With PBEsol on HSE06 geometries, we obtain for Fe on Ge's site in diamond-cubic Ge (space group Fd-3m) (at the measured lattice, charge -2, spin 2, about D2d symmetry) (remark: another electronic state than HSE06's) a total spin population on the Fe atoms of 3.04 electrons and a total spin population on the Ge atoms of 0.96 electrons. With r2SCAN on HSE06 geometries, we obtain for Fe_Mg in MgO (magnesium oxide) (charge +2, spin 2, about D4h symmetry) a total spin population on the Fe atoms of 3.45 electrons, a total spin population on the Mg atoms of 0.04 electrons and a total spin population on the O atoms of 0.52 electrons. With PBEsol on HSE06 geometries, we obtain for Fe_Ge in rutile germanium dioxide (space group P42/mnm) (charge +1, spin 3/2, about D2h symmetry) (remark: not a gapped ground state in this method) a total spin population on the Fe atoms of 2.01 electrons, a total spin population on the Ge atoms of 0.00 electrons and a total spin population on the O atoms of 1.00 electrons.